Simulation summary

glassy B0.109C0.891:H (8 at.% H, 2.268 g/cm3) by r2SCAN+rVV10 (remark: a learned potential made the glass) => Young's modulus 287 GPa, mean coordination 3.24, mean bond length 1.477 Å, formation energy 0.442 eV/atom, pressure 1.1 GPa
glassy Ge–Te–S (28 at.% Ge, 22 at.% Te and 50 at.% S) by r2SCAN with HSE06's shift (remark: a learned potential made the glass) => refractive index at 1550 nm 2.494
glassy W–Si–B (51 at.% W, 9 at.% Si and 40 at.% B) by r²SCAN (remark: a learned potential made the glass) => density 14.07 g/cm³, mean coordination 10.8, mean bond length 2.543 Å, formation energy 0.0544 eV/atom
glassy SiAlOx (Si:Al = 95:5) by a learned potential => density 2.218 g/cm³, number density 66.64 atoms/nm³, mean coordination of the cations 3.993
amorphous La50Al31Hf19 oxide by r2SCAN+rVV10 (remark: a learned potential made the glass) => density 6.022 g/cm³, Young's modulus 97.1 GPa, mean coordination of the cations 5.93, mean bond length 2.259 Å, formation energy -3.60 eV/atom
amorphous Ta44Si36La20 oxide by r²SCAN (remark: a learned potential made the glass) => formation energy -3.097 eV/atom
amorphous Sb36Ge24Si10S30 by r2SCAN+rVV10 (remark: a learned potential made the glass) => density 4.351 g/cm³, Young's modulus 30.4 GPa, mean coordination 3.08, mean bond length 2.529 Å, formation energy -0.133 eV/atom
amorphous La50Ta42Zr8 oxide by r2SCAN+rVV10 (remark: a learned potential made the glass) => density 7.144 g/cm³, Young's modulus 94.8 GPa, mean coordination of the cations 6.72, mean bond length 2.293 Å, formation energy -3.50 eV/atom
glassy B0.342C0.367N0.291:H (21 at.% H, 2.396 g/cm3) by r2SCAN with HSE06's shift (remark: a learned potential made the glass; this method failed a lab check: refractive index) => refractive index at 633 nm 2.399
glassy Ge–Sb–Te–Se (11 at.% Ge, 11 at.% Sb, 12 at.% Te and 66 at.% Se) by r2SCAN with HSE06's shift (remark: a learned potential made the glass) => refractive index at 1550 nm 3.045
glassy Si-Y-Al-O-N (cation ratio Si:Y:Al = 89:6:5, N/(N+O) = 0.79) by r²SCAN (remark: a learned potential made the glass) => static dielectric constant 8.57
glassy In0.31Zn0.26Ge0.23W0.2Ox by r2SCAN with HSE06's shift (remark: a learned potential made the glass) => calculated Tauc gap 3.73 eV, refractive index at 633 nm 1.975
amorphous Si68Al19Zr13 oxynitride with 40% N by r2SCAN+rVV10 (remark: a learned potential made the glass) => density 3.199 g/cm³, Young's modulus 143 GPa, mean coordination of the cations 4.32, mean bond length 1.797 Å, formation energy -2.26 eV/atom
amorphous Fe81B10Co9 by r²SCAN (remark: a learned potential made the glass) => density 7.574 g/cm³, mean coordination 12.4, mean bond length 2.526 Å, formation energy 0.0802 eV/atom
glassy Ge–Sb–Te (16 at.% Ge, 20 at.% Sb and 64 at.% Te) by r2SCAN+rVV10 (remark: a learned potential made the glass) => density 5.694 g/cm³, Young's modulus 22.1 GPa, mean coordination 2.68, mean bond length 2.809 Å, formation energy 0.0284 eV/atom
glassy Nb0.5La0.3Al0.2Ox by r2SCAN+rVV10 (remark: a learned potential made the glass) => density 4.949 g/cm³, Young's modulus 72.2 GPa, mean coordination of the cations 5.92, mean bond length 2.148 Å, formation energy -3.22 eV/atom
glassy Ti0.7Ge0.19La0.11Ox by r2SCAN+rVV10 (remark: a learned potential made the glass) => density 4.334 g/cm³, Young's modulus 111 GPa, mean coordination of the cations 5.63, mean bond length 2.006 Å, formation energy -3.07 eV/atom
glassy AlTaZrOx (Al:Ta:Zr = 78:14:8) by r²SCAN (remark: a learned potential made the glass) => static dielectric constant 11.2
glassy La0.61Ti0.39Ox by r²SCAN (remark: a learned potential made the glass) => static dielectric constant 25.3
glassy Hf0.52Si0.28Ba0.2Ox by r2SCAN+rVV10 (remark: a learned potential made the glass) => density 6.452 g/cm³, Young's modulus 87.4 GPa, mean coordination of the cations 5.83, mean bond length 2.202 Å, formation energy -3.45 eV/atom
glassy Si–As–Se (45 at.% Si, 6 at.% As and 49 at.% Se) by r²SCAN (remark: a learned potential made the glass) => static dielectric constant 7.99
amorphous Si50B25K25 oxide by r²SCAN (remark: a learned potential made the glass) => static dielectric constant 5.28
glassy germanium-tellurium-selenium (30 at.% Ge, 50 at.% Te and 20 at.% Se) by r2SCAN with HSE06's shift (remark: a learned potential made the glass; this method failed a lab check: Tauc gap, between like materials) => calculated Tauc gap 0.702 eV
glassy Si-B-O-N (cation ratio Si:B = 79:21, N/(N+O) = 0.4) by r2SCAN+rVV10 (remark: a learned potential made the glass) => density 2.552 g/cm³, Young's modulus 131 GPa, mean coordination of the cations 3.78, mean bond length 1.636 Å, formation energy -2.03 eV/atom
glassy Si0.58B0.26Al0.08Zr0.08Ox by r²SCAN (remark: a learned potential made the glass) => static dielectric constant 4.56
glassy Si-B-Ba-O-N (cation ratio Si:B:Ba = 71:17:12, N/(N+O) = 0.5) by r2SCAN with HSE06's shift (remark: a learned potential made the glass) => calculated Tauc gap 4.77 eV, refractive index at 633 nm 1.751
glassy Al0.405Y0.36Si0.135Ta0.1Ox by r²SCAN (remark: a learned potential made the glass) => calculated gap with tail states 4.28 eV
melt-quenched amorphous W–Ta–B (69 at.% W, 9 at.% Ta and 22 at.% B) by r²SCAN (remark: a learned potential made the glass) => density 16.92 g/cm³, mean coordination 12.1, mean bond length 2.743 Å, formation energy 0.130 eV/atom
glassy Ti0.71Bi0.29Ox by r2SCAN with HSE06's shift (remark: a learned potential made the glass) => calculated Tauc gap 3.65 eV, refractive index at 633 nm 2.443
glassy germanium-tellurium-selenium (40 at.% Ge, 50 at.% Te and 10 at.% Se) by r2SCAN+rVV10 (remark: a learned potential made the glass) => density 5.289 g/cm³, Young's modulus 25.1 GPa, mean coordination 2.81, mean bond length 2.633 Å, formation energy 0.0192 eV/atom
glassy Si0.425Al0.405La0.17Ox by r²SCAN (remark: a learned potential made the glass) => calculated gap with tail states 3.99 eV
amorphous Si66La34 oxide by r2SCAN+rVV10 (remark: a learned potential made the glass) => density 3.899 g/cm³, Young's modulus 75.8 GPa, mean coordination of the cations 5.03, mean bond length 2.046 Å, formation energy -3.28 eV/atom